formula  symmetry  case  functional  remark  result  lab value
Cs2LiAlCl6  Fm-3m  at 1 GPa  r2SCAN  without LO-TO splitting  ω_max(Γ) 337 cm-1  -
W2GeSi3  Cm, No. 8  -  r2SCAN  -  dimensionless electron–phonon coupling λ_el-ph 0.088; electronic mean free path at T = 300 K 43.28 nm  -
Ta5Nb  Cmmm, No. 65  -  BEEF-vdW  -  near-Fermi-level density of states (DOS, window half-width ≈ 0.4 eV) 1.395 states/eV per atom  -
Ti2ZrO6  Cm, No. 8  at p = 7.5 GPa  rigid-ion Morse (force field)  doubtful  volume per atom 11.3 Å3/atom  -
beryllium oxide (BeO)  P4_2/mnm, No. 136  +2% axial strain along [110] at fixed cross-section  MN15  -  calculated direct band gap 10.53 eV; energy relative to the unstrained structure 3.054 meV atom⁻¹; axial stress under uniaxial loading (tensile positive) 7.242 GPa  unstrained BeO (P63mc): band gap 10.6 eV
Pb4GeSn3  Cmm2, No. 35  uniaxial [001] strain of +3.6%  PBEsol  without LO-TO splitting  ω_max(Γ) 186 cm-1  -
In3Ga5P8  P3m1, No. 156  -  r2SCAN  -  direction-averaged hole mass m_h (harmonic mean) 0.309 m₀  -
IrNbTaV  F-43m, No. 216  -  optB88-vdW  -  formation energy from the elements -0.36 eV/atom  -
Mg3BeTe2S2  Cm, No. 8  -  SevenNet-l3i5 (machine-learned potential)  -  ω_max(Γ) of the simulation cell 400.2 cm-1; formation energy referenced to the Cm phases of BeMg3Te4 and BeMg3S4 59.17 meV atom⁻¹  -
lutetium oxide (Lu2O3)  Pnma, No. 62  -  r2SCAN  -  ε_∞ (isotropic average) 4.525; directionally averaged long-wavelength refractive index 2.127  Lu2O3 (C, Ia-3): refractive index 1.927 (at 589 nm); Lu2O3 (Ia-3): electronic permittivity 4
Sn2Ca2SrBa  Pmn2_1, No. 31  -  r2SCAN  without LO-TO splitting  ω_max(Γ) 180 cm-1  -
InSc2S  R3m, No. 160  -  MACE-MPA-0 (machine-learned potential)  without LO-TO splitting  ω_max(Γ) 314 cm-1  -
SnAlTe3  P-31m, No. 162  -1% (0001) biaxial strain  r2SCAN+rVV10  -  lattice constant a 7.064 Å; c-axis length 7.360 Å; density 5.519 g/cm3; mean nearest-neighbour distance 2.762 Å; shortest Te–neighbor distance in the first coordination shell 2.749 Å; maximum first-shell bond length around tellurium 2.835 Å  -
BSi2As  I-42d, No. 122  +1% (100) biaxial strain  MACE-MPA-0 (machine-learned potential)  without LO-TO splitting  ω_max(Γ) 415 cm-1  -
CoMoTiHf  P4mm, No. 99  -  optB88-vdW  -  near-Fermi-level density of states (DOS, window half-width ≈ 0.2 eV) 0.996 states/eV per atom; mean carrier speed at the Fermi energy 2.800 10⁵ m/s; electron spin polarization in an energy window around E_F -6.33 %; highest spin magnetic moment among all atomic sites 0.213 μB  -
Cu3Ni  I4/mmm, No. 139  -  r2SCAN  -  calculated band gap 0.00 eV  Cu0.75Ni0.25 (alloy, Fm-3m): band gap 0 eV (metallic, no gap)
Ba3SeTe2  Immm, No. 71  -  HSE06  -  calculated band gap 2.38 eV  -
Cs2SrCdBr6  Fm-3m  -  r2SCAN+rVV10  doubtful: it includes the strain energy of another functional's geometry  formation energy from the elements -2.05 eV/atom  -
WPt3Cu2  P4/mmm  -  rVV10  -  calculated band gap 0.00 eV  -
Hf2TiSe3S3  P1  at 3 GPa  PET-OMAD-S+D3(BJ) (machine-learned potential)  -  lowest zone-center optical phonon frequency (negative if imaginary) 70.95 cm-1  -
W4Se3STe4  Cm, No. 8  -  HSE06+D3(BJ)  -  formation energy from the elements -0.40 eV/atom  -
Ga2NSb  Pmc2_1, No. 26  -  PBEsol  without LO-TO splitting  ω_max(Γ) 557 cm-1  -
SnSi3C2Ge2  Pmm2, No. 25  -  SevenNet-0 (machine-learned potential)  doubtful: it relaxed to a cell whose proportions differ from the given one's by over 8%  bulk elastic modulus 92 GPa  -
Y2ScInN4  Pmmm  -  RPA@r2SCAN  -  formation energy from the elements -1.40 eV/atom  -
LaRuRhP2  I-4m2  -  SevenNet-l3i5 (machine-learned potential)  -  Hill-averaged shear modulus G_H 27.76 GPa; modulus of elasticity (Hill average) 76.08 GPa; elastic tensor component C11 203.5 GPa; elastic tensor component C12 99.59 GPa; elastic tensor component C13 72.41 GPa; elastic tensor component C33 88.79 GPa  -
SnInAu6  P-6m2, No. 187  -  MACE-MPA-0 (machine-learned potential)  -  Hill-averaged shear modulus G_H 9.37 GPa; modulus of elasticity (Hill average) 27.21 GPa; elastic tensor component C11 127.8 GPa; elastic tensor component C12 101.1 GPa; elastic tensor component C13 89.56 GPa; elastic tensor component C33 88.63 GPa  -
ZrSi2C3  Imm2, No. 44  uniaxial [010] strain of -1.5%  HSE06  -  maximum first-shell bond length around carbon 2.141 Å; average transverse strain 0.543 %  -
Nb3Rh  Pm-3n  +1% uniaxial strain along [110], other dimensions held  HSE06  without LO-TO splitting  ω_max(Γ) 323 cm-1  -
KNaZn2P2  P-3m1  -  r2SCAN  -  lattice constant a 4.031 Å; c-axis length 9.314 Å; density 3.228 g/cm3; mean nearest-neighbour distance 2.644 Å  -
AgKH3  I4/mmm, No. 139  -  WC  -  calculated band gap 0.00 eV  -
AlCuMo  P4/nmm, No. 129  -  OFR2  -  volume per atom 13.9 Å3/atom  -
AuKICl  R3m, No. 160  -  HSE06  -  calculated band gap 4.25 eV  -